Relaxed structures from a DFT study of Co on Al's site in Al8SbAs7 (F-43m)

They can include metastable forms and reference structures, such as a clean host or a free molecule. Learned potentials proposed many of the starting structures, and made any amorphous part.

A periodic cell (Al31As28CoSb4, charge +1, atomic moments summing to 1.4 μB), relaxed in r2SCAN:
64
Lattice="0 11.485 0 -11.485 0 0 0 0 11.485" pbc="T T T"
Al -4.291 1.435 1.421
Al -1.425 4.33 1.416
Al -10.048 7.191 1.421
Al -7.153 10.057 1.415
Al -9.965 1.516 1.481
Al -7.225 4.257 1.485
Al -4.236 7.247 1.482
Al -1.494 9.988 1.49
As -2.861 0.012 2.86
As -5.725 2.882 2.862
As -0.004 2.879 2.859
As -2.862 5.749 2.866
As -8.6 5.758 2.862
As -11.47 8.621 2.861
As -5.734 8.621 2.866
As -8.603 11.478 2.86
Al -7.222 1.51 4.229
Al -9.973 4.261 4.229
Al -1.508 7.278 4.238
Al -4.205 9.975 4.238
Al -1.426 1.434 4.303
Al -4.301 4.34 4.319
Al -7.142 7.181 4.319
Al -10.049 10.057 4.303
As -11.482 0.002 5.723
As -8.603 2.88 5.741
As -2.871 2.875 5.721
Sb -0.01 5.756 5.737
As -8.607 8.611 5.721
Sb -5.726 11.473 5.738
As -5.701 5.782 5.774
As -2.918 8.566 5.798
Al -10.052 1.431 7.144
Al -1.437 10.044 7.132
Al -4.239 1.512 7.234
Al -7.147 4.336 7.152
Al -1.513 4.262 7.225
Al -9.971 7.244 7.233
Co -4.305 7.178 7.178
Al -7.222 9.97 7.225
As -8.602 0.014 8.6
As -11.469 2.881 8.599
As -5.746 2.883 8.601
As -8.6 5.737 8.601
As -2.913 5.782 8.572
As -5.701 8.57 8.572
As -0.009 8.62 8.592
As -2.862 11.473 8.591
Al -7.154 1.434 10.039
Al -1.494 1.514 9.961
Al -10.048 4.328 10.039
Al -4.228 4.259 9.961
Al -1.437 7.182 10.024
Al -7.223 7.255 9.961
Al -9.97 9.99 9.963
Al -4.301 10.046 10.024
Sb -11.483 0.002 11.472
As -5.729 0.001 11.469
As -8.602 2.881 11.457
As -2.86 2.88 11.48
As -11.482 5.753 11.469
Sb -5.732 5.75 11.465
As -8.603 8.622 11.479
As -2.866 8.617 11.458

A periodic cell (Al31As28CoSb4, charge +1, atomic moments summing to 2.5 μB), relaxed in r2SCAN with forces of up to 0.15 eV/Å left:
64
Lattice="0 11.485 0 -11.485 0 0 0 0 11.485" pbc="T T T"
As -5.739 0.003 0
As -2.868 2.873 0.004
As -11.479 5.744 0.001
As -8.612 8.617 0.005
Al -4.306 1.431 1.427
Al -1.429 4.319 1.422
Al -10.052 7.175 1.427
Al -7.163 10.053 1.424
Al -9.977 1.509 1.489
Al -7.244 4.241 1.493
Al -4.234 7.255 1.489
Al -1.494 9.991 1.498
As -2.868 0.011 2.869
As -5.731 2.873 2.866
As -0.011 2.871 2.87
As -2.871 5.734 2.877
As -8.611 5.751 2.867
As -11.471 8.616 2.868
As -5.747 8.612 2.878
As -8.611 11.471 2.871
Al -7.235 1.504 4.225
Al -9.983 4.249 4.224
Al -1.522 7.286 4.231
Al -4.206 9.966 4.234
Al -1.434 1.43 4.315
Al -4.335 4.33 4.327
Al -7.154 7.149 4.323
Al -10.054 10.05 4.316
As -11.483 0.001 5.737
As -2.878 2.876 5.728
Sb -0.012 5.749 5.744
As -8.607 8.605 5.726
Sb -5.728 11.468 5.744
As -8.611 2.871 5.755
As -5.71 5.777 5.77
As -2.913 8.569 5.812
Al -7.147 4.336 7.14
Al -1.441 10.044 7.14
Al -10.056 1.426 7.157
Al -4.238 1.508 7.239
Al -1.533 4.268 7.234
Co -4.318 7.168 7.179
Al -9.98 7.255 7.24
Al -7.215 9.953 7.231
As -8.6 0.001 8.605
As -11.482 2.882 8.604
As -5.752 2.88 8.609
As -8.605 5.729 8.608
As -2.903 5.796 8.603
As -5.691 8.581 8.603
As -0.016 8.616 8.608
As -2.869 11.469 8.605
Al -7.162 1.429 10.045
Al -1.502 1.506 9.962
Al -10.056 4.32 10.047
Al -4.224 4.258 9.959
Al -1.437 7.166 10.049
Al -7.229 7.263 9.961
Al -9.981 9.985 9.963
Al -4.314 10.045 10.048
Sb -11.48 0.002 11.479
As -8.61 2.871 11.462
Sb -5.742 5.734 11.48
As -2.86 8.62 11.476

A periodic cell (Al31As28CoSb4, charge +1, atomic moments summing to 3.6 μB), relaxed in r2SCAN with forces of up to 0.20 eV/Å left:
64
Lattice="0 11.485 0 -11.485 0 0 0 0 11.485" pbc="T T T"
As -2.867 2.869 0.007
As -8.615 8.616 0.006
Al -4.313 1.43 1.422
Al -1.419 4.317 1.416
Al -10.054 7.171 1.422
Al -7.167 10.065 1.416
Al -9.978 1.506 1.491
Al -7.241 4.243 1.497
Al -4.224 7.26 1.487
Al -1.497 9.986 1.488
As -2.863 0.011 2.864
As -5.724 2.878 2.866
As -0.013 2.868 2.867
As -2.873 5.723 2.868
As -8.606 5.76 2.866
As -11.473 8.62 2.864
As -5.761 8.611 2.867
As -8.616 11.471 2.867
Al -7.235 1.511 4.215
Al -9.973 4.249 4.215
Al -1.517 7.286 4.225
Al -4.198 9.967 4.225
Al -1.428 1.427 4.318
Al -4.335 4.332 4.338
Al -7.152 7.149 4.338
Al -10.057 10.056 4.318
As -2.865 2.879 5.724
Sb -0.011 5.737 5.748
As -8.604 8.618 5.724
Sb -5.747 11.473 5.748
As -0.002 11.481 5.74
As -8.617 2.867 5.753
As -5.708 5.776 5.781
As -2.916 8.568 5.818
Al -7.151 4.333 7.144
Al -10.061 1.423 7.171
Al -4.216 1.513 7.24
Co -4.316 7.168 7.175
Al -9.971 7.267 7.239
Al -1.436 10.048 7.16
Al -1.517 4.251 7.266
Al -7.232 9.967 7.265
As -8.61 0.013 8.606
As -11.47 2.874 8.606
As -5.758 2.873 8.612
As -8.611 5.726 8.612
As -2.901 5.783 8.569
As -5.7 8.583 8.569
As -0.011 8.613 8.618
As -2.871 11.473 8.618
Al -1.488 1.508 9.976
Al -4.197 4.258 9.957
Al -1.447 7.147 10.033
Al -7.224 7.286 9.957
Al -9.977 9.997 9.978
Al -4.337 10.036 10.034
Al -7.171 1.427 10.054
Al -10.056 4.312 10.054
As -5.738 0.002 11.477
As -8.61 2.873 11.471
As -11.481 5.746 11.477
Sb -5.753 5.729 11.471
As -2.867 8.616 11.46
Sb -0.005 11.482 11.484

A periodic cell (Al63As56CoSb8, atomic moments summing to 1.9 μB), relaxed in r2SCAN:
128
Lattice="-11.485 0 11.485 0 11.485 11.485 -11.485 11.485 0" pbc="T T T"
As -2.88 2.887 0.012
As -8.6 8.612 0.013
As -0.012 2.809 2.809
As -8.67 11.477 2.817
As -2.879 0.012 2.888
As -5.735 2.875 2.876
As -2.872 5.746 2.879
As -8.611 5.752 2.875
As -11.473 8.61 2.884
As -5.739 8.616 2.88
Al -4.307 4.316 4.317
Al -7.169 7.179 4.316
Al -10.04 10.058 4.313
Al -12.916 12.932 4.313
As -2.871 2.879 5.747
Sb -11.481 5.746 5.743
As -5.737 5.749 5.747
As -14.359 8.611 5.747
As -8.606 8.616 5.746
Sb -17.224 11.488 5.746
As -11.49 11.484 5.739
As -8.625 14.347 5.733
As -8.61 2.875 5.753
As -2.859 8.622 5.763
Al -7.167 4.317 7.178
Al -9.988 7.242 7.24
Al -4.305 7.179 7.18
Al -7.231 9.991 7.246
Al -12.916 10.053 7.173
Al -10.06 12.913 7.169
Al -15.73 12.984 7.242
Al -12.977 15.74 7.244
As -8.596 0.013 8.607
As -11.473 2.887 8.605
As -5.738 2.88 8.616
As -14.359 5.747 8.612
As -8.606 5.747 8.614
As -2.859 5.764 8.625
As -17.222 8.61 8.612
As -11.49 8.615 8.615
As -5.722 8.621 8.626
As -14.355 11.48 8.614
As -8.616 11.492 8.614
As -2.843 11.488 8.643
As -11.479 14.357 8.615
As -5.753 14.357 8.61
As -8.614 17.221 8.61
Al -7.229 7.24 9.996
Al -9.99 9.99 9.992
Al -12.979 12.98 9.991
Al -15.726 15.742 9.994
Al -10.039 4.313 10.055
Al -12.916 7.174 10.053
Al -15.796 10.053 10.053
Al -4.304 10.066 10.071
Al -18.656 12.933 10.056
Al -7.177 12.918 10.054
Al -10.052 15.795 10.054
Al -12.901 18.669 10.07
As -8.675 2.811 11.475
Sb -17.225 5.748 11.489
As -11.49 5.738 11.48
As -14.355 8.615 11.478
As -8.615 8.611 11.492
As -17.23 11.483 11.479
Sb -11.482 11.489 11.486
As -5.747 11.492 11.493
As -14.356 14.357 11.491
As -8.612 14.36 11.484
Sb -17.233 17.219 11.495
As -11.476 17.226 11.493
As -14.325 20.129 11.491
Sb -22.888 11.576 11.571
Al -12.916 4.312 12.93
Al -10.059 7.165 12.911
Al -18.656 10.06 12.931
Al -7.178 10.052 12.917
Al -15.8 12.913 12.91
Al -4.31 12.921 12.921
Al -12.916 15.795 12.916
Al -10.049 18.663 12.92
Al -15.73 7.244 12.983
Al -12.977 9.991 12.978
Co -21.433 13.024 13.022
Al -9.989 12.982 12.981
Al -18.755 15.697 12.96
Al -7.234 15.737 12.983
Al -15.726 18.729 12.981
Al -12.949 21.51 13.02
As -8.623 5.73 14.345
As -17.235 14.349 14.344
As -11.477 8.612 14.354
As -5.752 8.609 14.355
As -14.354 11.492 14.353
As -8.61 11.484 14.358
As -11.486 14.361 14.358
As -14.359 17.221 14.355
Al -12.975 7.242 15.738
Al -15.722 9.992 15.737
Al -18.754 12.964 15.698
Al -7.234 12.983 15.738
Al -21.493 15.696 15.696
Al -9.986 15.736 15.736
Al -12.982 18.719 15.736
Al -15.74 21.469 15.736
Al -10.05 10.052 15.791
Al -12.915 12.919 15.792
Al -15.807 15.79 15.786
Al -18.667 18.645 15.786
As -8.613 8.609 17.218
Sb -17.231 11.489 17.222
As -11.477 11.491 17.222
As -14.358 14.358 17.217
Sb -22.962 17.22 17.221
As -17.232 17.223 17.222
Al -18.668 15.789 18.646
Al -12.899 10.067 18.667
Al -10.049 12.92 18.66
Al -15.723 12.986 18.73
Al -12.984 15.738 18.716
Al -21.473 18.73 18.728
Al -15.799 18.656 18.656
Al -18.718 21.47 18.716
As -22.963 20.129 20.131
Al -12.952 13.022 21.503
Al -15.74 15.737 21.471
Al -18.719 18.719 21.473
Al -21.434 21.512 21.508

A periodic cell (Al63As56CoSb8, charge +2), relaxed in r2SCAN:
128
Lattice="-11.485 0 11.485 0 11.485 11.485 -11.485 11.485 0" pbc="T T T"
As -2.882 2.872 0.014
Sb -5.744 5.739 0.003
As -8.613 8.605 0.014
As -2.881 0.017 2.87
As -5.741 2.876 2.873
As -8.611 5.744 2.871
As -2.864 5.732 2.873
As -11.468 8.606 2.868
As -5.755 8.621 2.871
Al -4.316 4.311 4.307
Al -7.177 7.171 4.305
Al -10.083 10.051 4.317
Al -12.918 12.889 4.315
Sb -5.744 0.005 5.737
As -8.61 2.875 5.742
As -2.864 2.877 5.728
Sb -11.479 5.741 5.737
As -5.741 5.747 5.742
Sb -0.005 5.729 5.726
As -14.353 8.615 5.749
As -8.61 8.621 5.727
As -11.484 11.487 5.749
Sb -5.758 11.481 5.723
As -2.87 8.618 5.75
As -8.614 14.358 5.763
Al -7.176 4.311 7.167
Al -10.002 7.24 7.237
Al -4.311 7.177 7.172
Al -12.921 10.049 7.181
Al -7.245 9.994 7.241
Al -10.055 12.915 7.187
Al -15.729 12.967 7.237
Al -12.977 15.726 7.243
As -8.611 0.017 8.601
As -11.468 2.872 8.601
As -5.755 2.876 8.619
As -14.353 5.75 8.614
As -8.61 5.731 8.619
As -2.869 5.755 8.614
As -17.217 8.615 8.613
As -11.488 8.618 8.614
As -5.732 8.618 8.614
As -0.005 8.64 8.636
As -14.352 11.483 8.615
As -8.613 11.492 8.616
As -2.846 11.48 8.636
As -11.478 14.357 8.616
As -5.749 14.352 8.613
As -8.616 17.222 8.614
Al -10.084 4.319 10.049
Al -12.921 7.185 10.046
Al -7.244 7.245 9.991
Al -15.785 10.05 10.046
Al -9.989 9.995 9.992
Al -12.973 12.978 9.993
Al -15.725 15.725 9.991
Al -4.313 10.062 10.059
Al -18.653 12.889 10.05
Al -7.178 12.917 10.056
Al -10.052 15.792 10.055
Al -12.908 18.657 10.059
Sb -5.758 5.727 11.477
As -11.484 5.755 11.484
As -14.352 8.619 11.479
As -8.613 8.618 11.49
As -2.846 8.639 11.478
As -17.217 11.488 11.484
Sb -11.481 11.487 11.485
As -5.746 11.486 11.484
As -14.35 14.357 11.488
As -8.614 14.356 11.477
As -11.484 17.224 11.483
Sb -22.815 11.64 11.636
As -20.18 14.279 11.55
Al -12.919 4.319 12.883
Al -10.054 7.19 12.913
Al -18.651 10.052 12.884
Al -7.179 10.059 12.916
Al -15.779 12.915 12.912
Al -4.334 12.919 12.917
Al -12.911 15.791 12.915
Al -10.051 18.636 12.916
Al -15.73 7.24 12.963
Al -12.973 9.995 12.976
Co -21.424 13.026 13.029
Al -9.989 12.981 12.977
Al -18.741 15.715 13.018
Al -7.242 15.728 12.977
Al -15.731 18.724 12.988
Al -12.971 21.485 13.025
As -5.749 8.617 14.35
As -20.175 11.551 14.279
As -22.902 14.279 14.274
As -14.353 17.222 14.35
As -8.612 5.766 14.355
As -11.477 8.618 14.355
As -14.35 11.492 14.353
As -8.614 11.482 14.353
As -17.205 14.358 14.353
As -11.489 14.356 14.353
Al -12.977 7.246 15.723
Al -15.725 9.994 15.721
Al -18.74 13.025 15.712
Al -7.241 12.98 15.726
Al -21.433 15.715 15.712
Al -9.991 15.729 15.725
Al -12.991 18.716 15.737
Al -15.739 21.462 15.739
Al -10.052 10.059 15.789
Al -12.911 12.917 15.788
Al -15.787 15.805 15.801
Al -18.648 18.666 15.803
As -8.616 8.617 17.218
As -11.483 11.486 17.221
As -14.353 14.352 17.217
As -17.223 17.229 17.227
Al -10.05 12.919 18.634
Al -12.908 10.062 18.653
Al -15.731 12.992 18.721
Al -12.991 15.741 18.712
Al -18.649 15.806 18.664
Al -21.461 18.724 18.721
Al -15.794 18.658 18.657
Al -18.711 21.462 18.712
Al -12.97 13.03 21.482
Al -15.739 15.74 21.459
Al -18.712 18.715 21.46
Al -21.424 21.484 21.48

A periodic cell (Al63As56CoSb8, charge -1, atomic moments summing to 2.5 μB), relaxed in r2SCAN:
128
Lattice="-11.485 0 11.485 0 11.485 11.485 -11.485 11.485 0" pbc="T T T"
As -2.864 2.869 0.007
As -8.613 8.618 0.005
As -2.866 0.004 2.872
As -5.736 2.872 2.872
As -8.614 5.749 2.871
As -2.872 5.738 2.871
As -11.481 8.618 2.872
As -5.749 8.615 2.87
Al -4.307 4.315 4.314
Al -7.173 7.181 4.313
Al -10.028 10.075 4.287
Al -12.899 12.94 4.291
As -8.613 2.871 5.749
As -2.872 2.87 5.739
Sb -11.488 5.743 5.746
As -5.744 5.743 5.743
As -14.356 8.613 5.747
As -8.616 8.616 5.737
Sb -17.225 11.481 5.746
As -11.484 11.484 5.733
As -8.617 14.351 5.735
As -2.872 8.615 5.75
Al -7.173 4.314 7.18
Al -9.984 7.239 7.237
Al -4.312 7.175 7.175
Al -7.233 9.991 7.231
Al -12.91 10.059 7.167
Al -10.055 12.917 7.163
Al -15.732 12.984 7.239
Al -12.981 15.738 7.234
As -8.615 0.005 8.62
As -11.478 2.868 8.622
As -5.747 2.869 8.614
As -14.355 5.746 8.614
As -8.616 5.739 8.613
As -2.871 5.75 8.616
As -17.222 8.613 8.613
As -11.493 8.61 8.613
As -5.736 8.614 8.616
As -0.003 8.622 8.623
As -14.358 11.475 8.614
As -8.615 11.489 8.612
As -2.863 11.482 8.623
As -11.481 14.355 8.613
As -5.747 14.358 8.611
As -8.61 17.222 8.611
Al -7.234 7.232 9.99
Al -9.99 9.988 9.988
Al -7.172 12.916 10.05
Al -12.982 12.98 9.988
Al -15.738 15.737 9.99
Al -10.027 4.291 10.072
Al -12.91 7.166 10.062
Al -15.804 10.059 10.061
Al -4.305 10.055 10.053
Al -18.68 12.94 10.072
Al -10.054 15.799 10.05
Al -12.916 18.665 10.054
Sb -17.223 5.744 11.482
As -11.483 5.73 11.488
As -14.358 8.61 11.479
As -8.614 8.611 11.49
As -2.863 8.621 11.482
As -17.238 11.485 11.487
Sb -11.487 11.482 11.484
As -5.742 11.485 11.486
As -20.129 14.325 11.499
As -14.358 14.355 11.49
As -8.613 14.357 11.479
Sb -17.226 17.228 11.494
As -11.484 17.227 11.486
Sb -22.898 11.553 11.555
Al -12.899 4.291 12.944
Al -10.054 7.163 12.916
Al -18.683 10.074 12.943
Al -7.172 10.051 12.916
Al -15.808 12.917 12.915
Al -4.301 12.917 12.917
Al -12.92 15.799 12.916
Al -10.054 18.671 12.917
Al -15.734 7.239 12.987
Al -12.983 9.988 12.981
Co -21.455 13.013 13.002
Al -9.991 12.98 12.979
Al -18.747 15.708 12.954
Al -7.234 15.737 12.98
Al -15.728 18.727 12.976
Al -12.95 21.505 12.957
As -20.138 11.502 14.318
As -22.957 14.325 14.327
As -8.619 5.733 14.353
As -11.481 8.611 14.356
As -5.748 8.61 14.359
As -14.359 11.489 14.355
As -8.613 11.478 14.357
As -17.236 14.35 14.353
As -11.491 14.356 14.357
As -14.36 17.221 14.36
Al -12.981 7.233 15.738
Al -15.74 9.991 15.737
Al -18.751 12.948 15.705
Al -7.235 12.981 15.736
Al -21.503 15.709 15.711
Al -9.99 15.736 15.735
Al -12.975 18.726 15.727
Al -15.728 21.48 15.727
Al -10.055 10.051 15.798
Al -12.92 12.916 15.798
Al -15.807 15.786 15.788
Al -18.668 18.648 15.788
As -8.611 8.61 17.223
Sb -17.229 11.494 17.227
As -11.485 11.485 17.228
As -14.359 14.357 17.224
Sb -22.964 17.229 17.231
As -17.229 17.225 17.225
Al -18.667 15.787 18.648
Al -12.918 10.055 18.665
Al -10.054 12.917 18.668
Al -15.728 12.973 18.727
Al -12.974 15.725 18.729
Al -21.48 18.728 18.728
Al -15.796 18.658 18.658
Al -18.729 21.48 18.727
Al -12.95 12.953 21.506
Al -15.726 15.726 21.48
Al -18.727 18.727 21.479
Al -21.498 21.504 21.505

A periodic cell (Al31As28CoSb4, charge +2), relaxed in HSE06:
64
Lattice="0 11.485 0 -11.485 0 0 0 0 11.485" pbc="T T T"
As -2.885 2.865 0.009
Sb -5.78 5.706 0.004
As -8.621 8.601 0.009
Sb -11.339 0.147 0.122
As -8.751 2.735 0.115
Al -4.321 1.423 1.433
Al -1.453 4.331 1.379
Al -10.063 7.165 1.433
Al -7.155 10.033 1.379
Al -7.279 4.207 1.524
Al -4.257 7.229 1.464
Al -1.475 10.011 1.524
Co -9.99 1.496 1.594
As -8.652 0.051 2.788
As -11.435 2.834 2.788
As -2.874 0.013 2.864
As -5.723 2.878 2.864
As -2.873 5.733 2.87
As -8.608 5.763 2.864
As -11.474 8.612 2.864
As -5.753 8.613 2.87
Al -7.246 1.55 4.224
Al -9.936 4.24 4.224
Al -1.503 7.241 4.237
Al -4.245 9.983 4.237
Al -1.438 1.407 4.306
Al -4.314 4.315 4.316
Al -7.171 7.173 4.316
Al -10.08 10.048 4.306
As 0 0.002 5.73
As -2.868 2.867 5.725
As -5.746 5.74 5.746
Sb -0.014 5.724 5.718
As -8.619 8.618 5.725
As -2.875 8.611 5.746
Sb -5.762 11.472 5.718
As -8.614 2.872 5.759
Al -10.061 1.425 7.159
Al -4.264 1.506 7.237
Al -7.172 4.314 7.184
Al -1.51 4.25 7.232
Al -9.98 7.222 7.237
Al -4.316 7.17 7.17
Al -7.236 9.977 7.232
Al -1.432 10.054 7.156
As -8.614 0.014 8.596
As -11.472 2.873 8.596
As -5.776 2.86 8.634
As -8.626 5.71 8.634
As -2.876 5.751 8.615
As -5.735 8.61 8.615
As -0.015 8.633 8.626
As -2.853 11.471 8.626
Al -1.493 1.55 9.975
Al -4.265 4.25 9.977
Al -7.236 7.221 9.977
Al -9.936 9.993 9.975
Al -7.197 1.394 10.072
Al -10.092 4.289 10.072
Al -1.44 7.178 10.052
Al -4.308 10.046 10.052
As -0.004 5.751 11.478
As -2.845 8.642 11.482
As -5.735 11.483 11.478

A periodic cell (Al31As28CoSb4, charge +2), relaxed in HSE06 with forces of up to 0.19 eV/Å left:
64
Lattice="0 11.485 0 -11.485 0 0 0 0 11.485" pbc="T T T"
As -2.872 2.859 0.023
As -8.627 8.614 0.023
Sb -11.445 0.041 0.059
Al -4.33 1.417 1.428
Al -1.416 4.298 1.411
Al -10.069 7.156 1.428
Al -7.188 10.07 1.411
Co -9.945 1.541 1.544
Al -7.279 4.207 1.496
Al -4.209 7.277 1.492
Al -1.489 9.998 1.522
As -2.881 0.009 2.866
As -0.046 2.828 2.88
As -5.744 2.865 2.862
As -8.622 5.742 2.862
As -2.89 5.701 2.853
As -11.477 8.605 2.866
As -5.785 8.597 2.853
As -8.658 11.441 2.88
Al -7.271 1.513 4.21
Al -9.973 4.215 4.21
Al -1.509 7.245 4.215
Al -4.241 9.977 4.215
Al -1.46 1.419 4.337
Al -4.339 4.299 4.315
Al -7.187 7.147 4.315
Al -10.067 10.026 4.337
As -2.89 2.876 5.74
As -5.745 5.741 5.742
Sb -0.018 5.731 5.732
As -8.61 8.596 5.74
As -2.879 8.607 5.74
Sb -5.755 11.468 5.732
As -0.005 11.481 5.737
As -8.619 2.867 5.758
Al -10.064 1.422 7.169
Al -4.238 1.507 7.246
Al -1.507 4.243 7.24
Al -7.169 4.317 7.168
Al -9.979 7.248 7.246
Al -4.318 7.168 7.167
Al -7.243 9.979 7.24
Al -1.43 10.056 7.158
As -8.601 0.022 8.603
As -11.464 2.885 8.603
As -5.749 2.883 8.617
As -8.603 5.737 8.618
As -2.867 5.763 8.61
As -5.723 8.619 8.61
As -0.014 8.639 8.63
As -2.847 11.472 8.63
Al -1.476 1.544 9.985
Al -4.204 4.248 9.987
Al -7.239 7.282 9.987
Al -9.942 10.01 9.985
Al -7.17 1.444 10.056
Al -10.042 4.316 10.056
Al -1.421 7.17 10.056
Al -4.316 10.065 10.056
As -8.645 2.842 11.45
As -5.749 -0.001 11.476
Sb -5.78 5.706 11.477
As -0.002 5.737 11.476
As -2.856 8.63 11.462

A periodic cell (Al31As28CoSb4, net moment 2 μB), relaxed in HSE06:
64
Lattice="0 11.485 0 -11.485 0 0 0 0 11.485" pbc="T T T"
Sb -11.459 0.028 0.036
As -2.891 2.887 0.009
Sb -5.742 5.743 0
As -8.599 8.595 0.009
As -2.859 8.628 -0.001
Al -4.325 1.425 1.428
Al -1.445 4.319 1.44
Al -10.061 7.162 1.428
Al -7.167 10.041 1.44
Co -9.962 1.524 1.548
Al -7.26 4.226 1.452
Al -4.25 7.236 1.49
Al -1.489 9.997 1.523
As -0.049 2.836 2.832
As -8.651 11.438 2.832
As -2.885 0.007 2.878
As -5.756 2.868 2.856
As -8.618 5.73 2.856
As -2.885 5.742 2.875
As -11.48 8.601 2.878
As -5.744 8.601 2.875
Al -7.262 1.475 4.214
Al -10.011 4.224 4.214
Al -1.445 1.44 4.311
Al -4.328 4.304 4.304
Al -7.183 7.158 4.304
Al -1.503 7.233 4.254
Al -10.046 10.041 4.311
Al -4.253 9.984 4.254
Sb -5.747 -0.001 5.735
As -0.002 -0.001 5.731
As -8.626 2.86 5.721
As -2.883 2.874 5.738
As -5.748 5.739 5.74
Sb -0.002 5.739 5.736
As -8.612 8.603 5.738
As -2.867 8.619 5.759
Al -10.06 1.426 7.164
Al -4.25 1.503 7.241
Al -7.185 4.301 7.159
Al -1.501 4.252 7.23
Al -9.984 7.236 7.241
Al -4.314 7.172 7.173
Al -7.234 9.986 7.23
Al -1.422 10.064 7.177
As -8.601 0.015 8.601
As -2.852 0.003 8.635
As -11.472 2.885 8.601
As -5.753 2.873 8.604
As -8.613 5.734 8.604
As -2.869 5.755 8.614
As -11.484 8.634 8.635
As -5.731 8.617 8.614
Al -1.477 1.548 10.012
Al -4.262 4.258 9.983
Al -7.228 7.224 9.983
Al -9.939 10.009 10.012
Al -7.182 1.452 10.058
Al -10.034 4.303 10.058
Al -1.429 7.176 10.062
Al -4.31 10.057 10.062
As -8.652 2.834 11.466
As -0.003 5.735 11.479
As -5.752 11.483 11.479

A periodic cell (Al31As28CoSb4, charge -1, net moment 3 μB), relaxed in HSE06:
64
Lattice="0 11.485 0 -11.485 0 0 0 0 11.485" pbc="T T T"
Sb -11.445 0.041 0.033
As -2.871 2.87 0.002
Sb -5.743 5.742 0.005
As -8.616 8.615 0.002
Al -4.317 1.429 1.43
Al -10.057 7.169 1.43
Co -9.98 1.506 1.524
Al -7.259 4.228 1.459
Al -1.426 4.297 1.452
Al -4.251 7.235 1.489
Al -1.474 10.012 1.462
Al -7.189 10.06 1.452
As -2.867 0.005 2.865
As -5.751 2.869 2.866
As -0.013 2.862 2.86
As -8.617 5.735 2.866
As -2.878 5.741 2.869
As -11.481 8.619 2.865
As -5.745 8.608 2.869
As -8.624 11.473 2.86
Al -7.253 1.463 4.233
Al -10.023 4.234 4.233
Al -1.49 7.236 4.243
Al -4.251 9.996 4.243
Al -1.427 1.456 4.297
Al -4.319 4.304 4.304
Al -7.183 7.167 4.304
Al -10.031 10.059 4.297
Sb -5.738 0.003 5.744
As -0.001 0 5.73
As -8.619 2.867 5.733
As -2.88 2.871 5.739
Sb -11.483 5.748 5.744
As -5.748 5.739 5.74
As -8.616 8.606 5.739
As -2.871 8.615 5.743
Al -10.057 1.429 7.171
Al -4.252 1.495 7.238
Al -1.493 4.247 7.231
Al -7.184 4.302 7.17
Al -9.992 7.234 7.238
Al -4.314 7.172 7.171
Al -7.239 9.993 7.231
Al -1.429 10.057 7.169
As -8.616 0.002 8.613
As -11.484 2.87 8.613
As -5.75 2.869 8.61
As -8.618 5.736 8.61
As -2.874 5.745 8.612
As -5.741 8.612 8.612
As -0.006 8.614 8.612
As -2.872 11.48 8.612
Al -1.477 1.47 10.009
Al -4.257 4.246 9.995
Al -7.24 7.229 9.995
Al -10.016 10.009 10.009
Al -7.195 1.452 10.065
Al -10.034 4.292 10.065
Al -1.432 7.171 10.055
Al -4.315 10.054 10.055
As -8.634 2.852 11.477
As -0.003 5.734 11.482
As -2.872 8.614 11.478
As -5.752 11.483 11.482

A periodic cell (Al31As28CoSb4, charge -2, net moment 2 μB), relaxed in HSE06:
64
Lattice="0 11.485 0 -11.485 0 0 0 0 11.485" pbc="T T T"
As -2.867 2.862 0.001
Sb -5.739 5.747 0.011
As -0.008 5.724 0.003
As -8.624 8.619 0.001
As -5.763 11.478 0.003
Sb -11.379 0.107 0.106
Al -4.317 1.425 1.431
Al -10.061 7.169 1.431
Al -1.447 10.04 1.431
Co -9.874 1.612 1.498
Al -7.262 4.224 1.455
Al -1.413 4.268 1.481
Al -4.245 7.241 1.489
Al -7.218 10.073 1.481
As -8.672 0.009 2.835
As -11.478 2.815 2.835
As -2.863 -0.001 2.862
As -5.762 2.857 2.87
As -8.629 5.724 2.87
As -2.881 5.738 2.869
As -5.748 8.606 2.869
As -0.002 8.623 2.862
Al -7.281 1.431 4.219
Al -10.056 4.206 4.219
Al -1.488 7.233 4.24
Al -4.253 9.998 4.24
Al -1.414 1.469 4.281
Al -4.325 4.295 4.302
Al -7.191 7.162 4.302
Al -10.017 10.072 4.281
Sb -5.739 0.006 5.747
As -8.624 2.862 5.73
As -2.88 2.869 5.737
Sb -11.48 5.748 5.747
As -5.752 5.734 5.739
As -8.617 8.606 5.737
As -2.875 8.611 5.742
As -0.005 11.482 5.726
Al -10.062 1.424 7.172
Al -4.244 1.497 7.237
Al -1.494 4.241 7.233
Al -7.191 4.295 7.17
Al -9.989 7.242 7.237
Al -4.318 7.168 7.173
Al -7.245 9.992 7.233
Al -1.43 10.056 7.17
As -5.745 2.864 8.604
As -0.009 2.859 8.619
As -8.622 5.741 8.604
As -2.877 5.741 8.616
As -5.745 8.609 8.616
As -0.009 8.613 8.615
As -8.627 11.477 8.619
As -2.873 11.477 8.615
Al -1.455 1.427 10.039
Al -4.258 4.237 10.001
Al -7.249 7.228 10.001
Al -10.059 10.031 10.04
Al -7.197 1.451 10.057
Al -10.035 4.29 10.057
Al -1.433 7.167 10.06
Al -4.319 10.054 10.06
As -8.597 2.889 11.425
As -2.868 8.618 11.479
